According to r²SCAN, NaTaPd₆ in Pmmn has a calculated E_gap of 0.00 eV.

According to r²SCAN, KTi₃C₂O₂ in R3̄m has a calculated E_gap of 0.00 eV.

According to HSE, strontium metatantalate (SrTa₂O₆) in I4/mmm has a calculated E_gap of 3.66 eV. Experimentally, SrTa2O6 (orthorhombic, Pnma) has a band gap of 4.4 eV.

According to HSE06+D3, geikielite (magnesium titanium trioxide) has a calculated E_gap of 5.42 eV. When MgTiO3 (R-3) is measured, the band gap is 3.7 eV (geikielite).

According to r²SCAN, FeRuAl₄ in F222 has a calculated E_gap of 0.00 eV.

According to HSE, ordered MoTe₁.₅S₀.₅ in P6̄m2 has a calculated E_gap of 0.00 eV.

According to HSE, gadolinium digermanate (Gd₂Ge₂O₇) in Fd3̄m has a calculated E_gap of 4.75 eV.

According to B3LYP, KTbS₂ in R3̄m (remark: 4f levels left out) has a calculated E_gap of 3.71 eV.

According to HSE, Sr₃Al₂Si₃O₁₂ in Ia3̄d has a calculated E_gap of 6.40 eV.

According to rev-vdW-DF2, NbO₂(NO₃) in C2/c has a calculated E_gap of 1.55 eV.

At the r2SCAN+rVV10 level, CuAl2PN4 in I-42m shows a calculated E_gap of 2.00 eV.

According to r²SCAN, Ca₂Pd₇Al in P4/mmm has a calculated E_gap of 0.00 eV.

At the HSE level, LiMg₂ZnInO₅ in Cm shows a calculated E_gap of 4.09 eV.

According to r2SCAN+rVV10, ordered Cd₀.₇₅Zn₀.₂₅Te in I4̄2m has a calculated E_gap of 1.30 eV.

At the r²SCAN level, LiAlC in P6₃mc (no spin) shows a calculated E_gap of 2.10 eV.

At the HSE level, ordered Sc₀.₂₅Al₀.₇₅N in Cmmm shows a calculated E_gap of 2.96 eV.

According to HSE, ordered WSe₁.₅S₀.₅ in Cmce has a calculated E_gap of 1.68 eV.

At the HSE level, Pb₈Tb₁₈RuI₁₈ in P3̄m1 (remark: 4f levels left out) shows a calculated E_gap of 0.00 eV.

At the HSE level, TiTa₂O₇ in P1̄ shows a calculated E_gap of 4.03 eV.

At the r2SCAN0 level, Cs₁₅Ca₁₆AuI₁₆Br₃₂ in Cm shows a calculated E_gap of 5.65 eV.

According to HSE, Ba₂ZnO₃ in Imm2 has a calculated E_gap of 2.62 eV.

According to GW (G0W0 from r2SCAN), zinc orthoarsenite (Zn₃As₂O₆) in Pbam (start: r²SCAN) has a calculated E_gap of 5.90 eV.

According to HSE, Zn₃Sb₄O₆F₆ in I4̄3m has a calculated E_gap of 4.61 eV.

At the DD-r2SCANH with spin-orbit coupling level, ordered Mg₀.₅Zn₀.₅O in Pna2₁ shows a calculated E_gap of 5.40 eV. In experiments on Mg0.5Zn0.5O (alloy), the band gap is 4.5 eV (film).